Calculated properties

We ran PBE+D3(BJ) on Mo2S3Te (P3m1) (-4.5% biaxial strain in the (0001) plane) and found that its energy relative to the unstrained structure is 66.78 meV/atom and its average in-plane stress (tensile positive) is -13.55 GPa. We ran DFT (PBEsol) on MnPd (C2/m) (at 12 GPa) and found that its electronic density of states near the Fermi level (within about 0.4 eV) is 0.824 states/eV per atom and its largest on-site spin moment is 3.335 μB. Measurements on MnPd (P4/mmm) at ambient pressure find an ordered moment of 4.4 μB (for Mn, neutron diffraction). When Mg2 O6 Ti1 Zr1 (P4/mmm) is calculated with DFT (PBE), the average volume per atom is 13 A^3/atom. We ran DFT (r2SCAN) on As1 In8 P7 (Cm) (-1% (010) biaxial strain) and found that its computed VBM–CBM gap is 0.9 eV. When Fe1 Mn1 Ni2 (C2/m) is calculated with MEAM (force field) (remark: not the ground state), the GH is 65.17 GPa, the Hill-averaged Young's modulus is 173.8 GPa, the Poisson's ratio (Hill) is 0.334, the longitudinal wave speed cL in a polycrystal is 5.646 km s⁻¹, the polycrystalline transverse sound velocity is 2.820 km s⁻¹ and the Debye temperature ΘD from the average sound velocity is 416.6 K. We ran PET-OMat-S+D3(BJ) (machine-learned potential) on Al1 In1 N3 Sc1 (Imm2) (remark: without LO-TO splitting) and found that its highest optical phonon frequency at Γ is 600 1/cm. We ran PBE+U on HfZrO4 (Pmma) and found that its average volume per atom is 21 A^3/atom. We ran rev-vdW-DF2 on Pb2ZrTiO6 (P4mm) and found that its hole eff. mass (directional harmonic avg.) is 0.549 m₀. We ran PET-OMat-S (machine-learned potential) on Co4 Cu1 Ni3 (Pmmm) and found that its softest optical mode frequency at q = 0 (negative if unstable) is 148.3 1/cm. When cubic perovskite BaNbO3 (-1% (001) biaxial strain) is calculated with MACE-MPA-0 (machine-learned potential), the energy relative to the unstrained structure is 2.914 meV/atom and the average in-plane stress (tensile positive) is -3.332 GPa. We ran PET-OMat-S (machine-learned potential) on Al2 In3 N1 Sb4 (R3m) and found that its C44 is 18.77 GPa. We ran DFT (LDA) on spinel zinc indate (Fd-3m) and found that its density is 6.897 g/cc, its mean distance to the closest neighbouring atom is 2.044 Å, its unit-cell parameter a is 8.843 Å and its mean distance between the indium site and the 6 closest atoms is 2.165 Å.